Simulation summary

## Ta(110) on KBr(001) (rock salt structure)
r2SCAN+rVV10 with HSE06 band edges results
Schottky barrier Φ_n: 1.77 eV